Computed values

Compound  Space group  Case  Functional  Remark  Activation energy of diffusion at a fixed vacancy concentration [eV]
RhSi  Pnma, #62  Cu diffusion by exchange with a vacancy, on Rh's site, paired with a vacancy of Rh, axes b < a < c  r²SCAN  this method missed its lab check; an upper bound  2.63
Nb4N3  I4/mmm  Ga migration by the vacancy mechanism, on Nb's site, paired with a vacancy of Nb  PBEsol on r²SCAN geometries  the same calculation in r2SCAN missed its lab check  3.21
ZrN  Fm-3m, #225  K diffusion by exchange with a vacancy, on Zr's site, paired with a vacancy of Zr  r²SCAN  this method missed its lab check  4.11
TiSi2  Cmcm  K migration by the vacancy mechanism, on Si's site, paired with a vacancy of Si, axes a < c < b  r²SCAN  this method missed its lab check  0.39
Ru2Al3  I4/mmm, #139  Y diffusion by exchange with a vacancy, on Al's site, paired with a vacancy of Al  RPBE on r²SCAN geometries  the same calculation in r2SCAN missed its lab check; an upper bound  1.23
Mo3Si  Pm-3n, #223  In diffusion by exchange with a vacancy, on Mo's site, paired with a vacancy of Mo  RPBE on r²SCAN geometries  the same calculation in r2SCAN missed its lab check; an upper bound  1.64
Ni3Si  Pm-3m, #221  In diffusion by exchange with a vacancy, starting from In on Ni's site and a vacancy of Ni, whose lowest pair has In moved to Si's site  r²SCAN  this method missed its lab check; an upper bound  0.76
RuTi  Pm-3m, #221  Li diffusion by exchange with a vacancy, on Ru's site, paired with a vacancy of Ru  RPBE on r²SCAN geometries  the same calculation in r2SCAN missed its lab check; an upper bound  3.85